{"compound": "Cu2In2Sr3O5Se2", "space_group": "I4/mmm", "method": "SevenNet-l3i5 (machine-learned potential)", "remark": "without LO-TO splitting", "highest-frequency Γ mode without LO–TO splitting [cm⁻¹]": 678}
{"compound": "Ga3PdCa2", "space_group": "Fmmm", "method": "PET-OMat-S (machine-learned potential)", "remark": "without LO-TO splitting", "highest-frequency Γ mode without LO–TO splitting [cm⁻¹]": 223}
{"compound": "CdSrSSe", "space_group": "R3m", "method": "DFT (PBEsol)", "remark": "without LO-TO splitting", "highest-frequency Γ mode without LO–TO splitting [cm⁻¹]": 218}
{"compound": "NiBa4SbO8", "space_group": "Cmmm", "method": "SevenNet-0 (machine-learned potential)", "remark": "without LO-TO splitting", "highest-frequency Γ mode without LO–TO splitting [cm⁻¹]": 626}
{"compound": "CdPbAs2", "space_group": "I-42d", "method": "DFT (PBEsol)", "remark": "without LO-TO splitting", "highest-frequency Γ mode without LO–TO splitting [cm⁻¹]": 199}
{"compound": "Pt2Nb3", "space_group": "P6_3/mmc", "method": "DFT (PBEsol)", "remark": "without LO-TO splitting", "highest-frequency Γ mode without LO–TO splitting [cm⁻¹]": 219}
{"compound": "C28H20N2O4", "space_group": "C2/c", "system": "at 3 GPa", "method": "PET-OMat-S+D3(BJ) (machine-learned potential)", "remark": "without LO-TO splitting", "highest-frequency Γ mode without LO–TO splitting [cm⁻¹]": 3213}
{"compound": "Si3As4", "space_group": "P-43m", "system": "[111] axis strained uniaxially by -4.5%", "method": "PET-MAD-S 1.6 (machine-learned potential)", "remark": "without LO-TO splitting", "highest-frequency Γ mode without LO–TO splitting [cm⁻¹]": 446}
{"compound": "PdYSi", "space_group": "P6_3/mmc", "method": "hybrid DFT (HSE06)", "remark": "without LO-TO splitting", "highest-frequency Γ mode without LO–TO splitting [cm⁻¹]": 304}
{"compound": "Sc4AsSe3", "space_group": "I4/mmm", "method": "SevenNet-0 (machine-learned potential)", "remark": "without LO-TO splitting", "highest-frequency Γ mode without LO–TO splitting [cm⁻¹]": 217}
{"compound": "ZrNiO3", "space_group": "R-3", "method": "SevenNet-0 (machine-learned potential)", "remark": "without LO-TO splitting", "highest-frequency Γ mode without LO–TO splitting [cm⁻¹]": 617}
{"compound": "AgAlGeSe4", "space_group": "I-4", "method": "DFT (LDA)", "remark": "without LO-TO splitting", "highest-frequency Γ mode without LO–TO splitting [cm⁻¹]": 363}